{"compound": "monoclinic zirconium(IV) oxide", "space_group": "No. 14", "system": "defect pair of a fluorine substitutional on oxygen and a chlorine substitutional on oxygen", "method": "PBE0", "E_bind (Cl(O)⁺¹ + F(O)⁺¹ → (Cl(O)–F(O))⁺², positive means attraction) [eV]": 0.03, "E_bind (Cl(O)⁰ + F(O)⁺¹ → (Cl(O)–F(O))⁺¹, positive means attraction) [eV]": 0.19, "E_bind (Cl(O)⁰ + F(O)⁰ → (Cl(O)–F(O))⁰, positive means attraction) [eV]": 0.37}
{"compound": "polar orthorhombic hafnium(IV) oxide", "space_group": "No. 29", "system": "defect pair of hydrogen in an interstitial position and a strontium substitutional on hafnium", "method": "HSE06", "remark": "the host may rearrange around Sr_Hf–H_i(+2); the host may rearrange around Sr_Hf(+1)", "E_bind (Sr(Hf)⁺¹ + H(i)⁺¹ → (Sr(Hf)–H(i))⁺², positive means attraction) [eV]": 0.10}
{"compound": "alpha-aluminum(III) oxide", "space_group": "No. 167", "system": "defect pair of an oxygen-site vacancy and a fluorine substitutional on oxygen", "method": "HSE06", "E_bind (F(O)⁺¹ + V(O)⁺² → (F(O)–V(O))⁺³, positive means attraction) [eV]": -0.62, "E_bind (F(O)⁺¹ + V(O)⁺¹ → (F(O)–V(O))⁺², positive means attraction) [eV]": -0.39, "E_bind (F(O)⁺¹ + V(O)⁰ → (F(O)–V(O))⁺¹, positive means attraction) [eV]": 0.05, "E_bind (F(O)⁺¹ + V(O)⁻¹ → (F(O)–V(O))⁰, positive means attraction) [eV]": 1.27, "E_bind (F(O)⁻¹ + V(O)⁰ → (F(O)–V(O))⁻¹, positive means attraction) [eV]": 1.33}
{"compound": "beta-gallium sesquioxide", "space_group": "No. 12", "system": "defect pair of a sulfur substitutional on oxygen and a nitrogen substitutional on oxygen", "method": "HSE06", "E_bind (N(O)⁺¹ + S(O)⁺² → (N(O)–S(O))⁺³, positive means attraction) [eV]": 1.28, "E_bind (N(O)⁺¹ + S(O)⁰ → (N(O)–S(O))⁺¹, positive means attraction) [eV]": 1.83, "E_bind (N(O)⁻¹ + S(O)⁰ → (N(O)–S(O))⁻¹, positive means attraction) [eV]": 0.04}
{"compound": "HfZrO4", "space_group": "Pc", "system": "Sr on Hf's site next to Sr on Hf's site, an ordered alloy", "method": "r2SCAN", "E_bind (Sr(Hf)⁻² + Sr(Hf)⁰ → (Sr(Hf)–Sr(Hf))⁻², positive means attraction) [eV]": 0.28}
{"compound": "wurtzite GaN", "space_group": "P63mc", "system": "Li on Ga's site next to Zn on Ga's site", "method": "r2SCAN", "remark": "the host may rearrange around Li_Ga–Zn_Ga(0)", "E_bind (Li(Ga)⁰ + Zn(Ga)⁰ → (Li(Ga)–Zn(Ga))⁰, positive means attraction) [eV]": 0.19}
{"compound": "α-quartz silicon(IV) oxide", "space_group": "No. 154", "system": "defect pair of fluorine in an interstitial position and a carbon substitutional on silicon", "method": "HSE06", "remark": "C_Si–F_i(+1) can rearrange into a lower defect; C_Si–F_i can rearrange into a lower defect; F_i(+1) can rearrange into a lower defect; F_i can rearrange into a lower defect", "E_bind (Fermi energy at the valence band edge, positive means attraction) [eV]": 1.06}